When alpha-OsP₄ is calculated with DFT (r2SCAN), the bulk modulus B0 is 177 GPa.
When orthorhombic Y₂ZnTe (Cmcm, orthorhombic) is calculated with r2SCAN+rVV10 (remark: metallic, and in good metals electrons carry most of the heat), the B/G is 1.90, the longitudinal wave velocity is 4.34 km/s, the transverse sound velocity is 2.41 km/s, the average elastic wave velocity vm is 2.68 km/s, the ΘD is 269 K and the κL,min is 0.58 W/(m K).
We ran r2SCAN+rVV10 on Rb4LiPa3Te8 (R-3m) and found that its Pa-6d N(EF) per eV per Pa atom is 0.48, its Pa-5f N(EF) per eV per Pa atom is 1.74, its Te-5s N(EF) per eV per Te atom is 0.005 and its Te-5p N(EF) per eV per Te atom is 0.040.
When trigonal CaBePH (P3m1, trigonal) is calculated with DFT (r2SCAN), the ab-plane effective electron mass is 0.49 m_0 and the me*[001] is 0.70 m_0.
When rhombohedral Fr₃Mn₂O₈ (R3̄m, rhombohedral) is calculated with r2SCAN+U, the saturation magnetic polarisation Js is 0.043 T and the spin polarization at EF is 100 %.
We ran DFT (r2SCAN) on tetragonal YPd₄Al₈ (I4/mmm, tetragonal) and found that its perceptual lightness L* is 77, its a* coordinate in CIELAB color space is 4, its CIELAB b* is 1 and its CIELAB chroma is 4.
When rhombohedral Y₂Ni₃Rh (R3̄m, rhombohedral) is calculated with DFT (r2SCAN) (remark: metallic, and in good metals electrons carry most of the heat), the B/G is 2.96, the longitudinal wave velocity is 4.98 km/s, the transverse sound velocity is 2.40 km/s, the average elastic wave velocity vm is 2.70 km/s, the ΘD is 321 K and the κL,min is 0.87 W/(m K).
We ran r2SCAN+rVV10 on rhombohedral Cs₂KAg₃As₂ (R3̄m, rhombohedral) and found that its ab-plane effective electron mass is 0.33 m_0 and its me*[001] is 1.9 m_0.
When tetragonal Hf₃Fe₂In (P4/mmm, tetragonal) is calculated with DFT (r2SCAN), the D(EF) with spin-orbit interaction is 0.54 per eV per atom.
When Bi2MgO6 (P42/mnm) is calculated with DFT (r2SCAN), the valence-band separation Ev1 − Ev2 is 0.26 eV.
When tetragonal Y₅Ru₂Sb (I4/mcm, tetragonal) is calculated with DFT (r2SCAN), the ⟨ε2^inter⟩ (800–2500 nm) is 35.
When La3MgO (Imm2) is calculated with r2SCAN+rVV10, the average Bader volume per La atom is 31.7 Å³, the average Bader volume per Mg atom is 34.9 Å³ and the average Bader volume per O atom is 13.5 Å³.